DFT results

Task: estimate the MACE-MPA-0 (machine-learned potential) result for Hf3CO2 (No. 71).
Answer: lowest optical phonon at the zone centre (negative if imaginary) 42.59 cm⁻¹

Task: estimate the r2SCAN result for fluorite ceric oxide.
Answer: lowest optical phonon at the zone centre (negative if imaginary) 270.9 cm⁻¹, mean lattice thermal conductivity at 300 K 14.23 W/(m K) and mean lattice thermal conductivity at 300 K with a single isotope of each element 14.26 W/(m K)
When it is measured, the thermal conductivity is 12 W/(m K) (ceramic, 300 K).